CsCu2I3 (space group Cmcm), +2.25% (010) biaxial strain, out-of-plane dimension fixed by r2SCAN -> average nearest-neighbor distance 2.854 Å, shortest Cs–X distance (X in the first shell) 3.981 Å, distance from Cs to its farthest first-shell neighbor 4.136 Å